{"compound": "zinc-blende GeSi", "space_group": "F-43m", "system": "Pt on Ge's site", "method": "HSE", "distance from the Pt atom to its nearest neighbour, Si (charge +1) [Å]": 2.35, "displacement of the Pt atom from the lattice site (charge +1) [Å]": 0.07, "distance from the Pt atom to its nearest neighbour, Si (charge 0) [Å]": 2.31, "displacement of the Pt atom from the lattice site (charge 0) [Å]": 0.22, "distance from the Pt atom to its nearest neighbour, Si (charge -1) [Å]": 2.30, "displacement of the Pt atom from the lattice site (charge -1) [Å]": 0.19}